Calculated properties

Task: estimate the transition-state theory on r2SCAN+rVV10 with PBEsol's prefactor result for Au/V(110) (single adatom) (remark: this method missed its lab check on barriers; the slab's magnetism may be an artefact).
Answer: single-path hopping rate in the most favourable direction at 25 °C 4.8e+06 s⁻¹, single-path hopping rate in the most favourable direction at 100 °C 5.7e+07 s⁻¹, single-path hopping rate in the most favourable direction at 250 °C 9.4e+08 s⁻¹ and single-path hopping rate in the most favourable direction at 400 °C 4.5e+09 s⁻¹

Task: estimate the transition-state theory on r2SCAN+rVV10 result for an isolated Pt adatom on Cu(110) under 3% biaxial compressive strain (remark: not checked against measurements; the adatom is metastable, as it's lower once it enters or rearranges the surface).
Answer: single-path hopping rate in the most favourable direction at 25 °C 15000 s⁻¹, single-path hopping rate in the most favourable direction at 100 °C 650000 s⁻¹, single-path hopping rate in the most favourable direction at 250 °C 4.7e+07 s⁻¹ and single-path hopping rate in the most favourable direction at 400 °C 5e+08 s⁻¹

Q: What does transition-state theory on PBEsol with r2SCAN+rVV10's prefactor give for a single Mn atom adsorbed on the Ta(110) surface at a biaxial tensile strain of 1.5% (remark: not checked against measurements)?
A: The single-path hopping rate in the most favourable direction at 25 °C is 160000 s⁻¹, the single-path hopping rate in the most favourable direction at 100 °C is 4.5e+06 s⁻¹, the single-path hopping rate in the most favourable direction at 250 °C is 2e+08 s⁻¹ and the single-path hopping rate in the most favourable direction at 400 °C is 1.7e+09 s⁻¹.

Q: What does transition-state theory on RPBE with PBEsol's prefactor give for Ti/Ir(110) (single adatom) (remark: the same calculation in r2SCAN+rVV10 missed its lab check on barriers)?
A: The single-path hopping rate in the most favourable direction at 25 °C is 750000 s⁻¹, the single-path hopping rate in the most favourable direction at 100 °C is 1.5e+07 s⁻¹, the single-path hopping rate in the most favourable direction at 250 °C is 4.5e+08 s⁻¹ and the single-path hopping rate in the most favourable direction at 400 °C is 3e+09 s⁻¹.

Q: What does transition-state theory on r2SCAN+rVV10 with PBEsol's prefactor give for a single Ru atom adsorbed on the Pt(111) surface at a biaxial tensile strain of 1.5% (remark: not checked against measurements; the slab's magnetism may be an artefact)?
A: The single-path hopping rate in the most favourable direction at 25 °C is 9e+06 s⁻¹, the single-path hopping rate in the most favourable direction at 100 °C is 1.2e+08 s⁻¹, the single-path hopping rate in the most favourable direction at 250 °C is 2.4e+09 s⁻¹ and the single-path hopping rate in the most favourable direction at 400 °C is 1.3e+10 s⁻¹.

Task: estimate the transition-state theory on rev-vdW-DF2 with r2SCAN+rVV10's prefactor result for a lone Ge ad-atom directly on TaC(100), with no layer in between (remark: the same calculation in r2SCAN+rVV10 missed its lab check on barriers).
Answer: single-path hopping rate in the most favourable direction at 25 °C 1600 s⁻¹, single-path hopping rate in the most favourable direction at 100 °C 99000 s⁻¹, single-path hopping rate in the most favourable direction at 250 °C 1.1e+07 s⁻¹ and single-path hopping rate in the most favourable direction at 400 °C 1.5e+08 s⁻¹

Q: What does transition-state theory on PBEsol with r2SCAN+rVV10's prefactor give for Os/Au(111) (single adatom) (remark: the same calculation in r2SCAN+rVV10 missed its lab check on barriers)?
A: The single-path hopping rate in the most favourable direction at 25 °C is 2.6e+10 s⁻¹ and the single-path hopping rate in the most favourable direction at 100 °C is 6.3e+10 s⁻¹.

Task: estimate the transition-state theory on r2SCAN+rVV10 with PBEsol's prefactor result for Nb/Rh(111) (single adatom) (remark: this method missed its lab check on barriers; the slab's magnetism may be an artefact).
Answer: single-path hopping rate in the most favourable direction at 25 °C 800000 s⁻¹, single-path hopping rate in the most favourable direction at 100 °C 1.7e+07 s⁻¹, single-path hopping rate in the most favourable direction at 250 °C 5.2e+08 s⁻¹ and single-path hopping rate in the most favourable direction at 400 °C 3.6e+09 s⁻¹

Q: What does transition-state theory on r2SCAN+rVV10 give for an isolated Ti adatom on Mo(110) under 1.5% biaxial compressive strain (remark: not checked against measurements)?
A: The single-path hopping rate in the most favourable direction at 25 °C is 2.3e+06 s⁻¹, the single-path hopping rate in the most favourable direction at 100 °C is 3.9e+07 s⁻¹, the single-path hopping rate in the most favourable direction at 250 °C is 9.9e+08 s⁻¹ and the single-path hopping rate in the most favourable direction at 400 °C is 6e+09 s⁻¹.

Task: estimate the transition-state theory on PBEsol with r2SCAN+rVV10's prefactor result for a single Ni adatom on monolayer MoSe2 (remark: the same calculation in r2SCAN+rVV10 missed its lab check on barriers).
Answer: single-path hopping rate in the most favourable direction at 25 °C 0.00031 s⁻¹, single-path hopping rate in the most favourable direction at 100 °C 0.58 s⁻¹, single-path hopping rate in the most favourable direction at 250 °C 3000 s⁻¹ and single-path hopping rate in the most favourable direction at 400 °C 350000 s⁻¹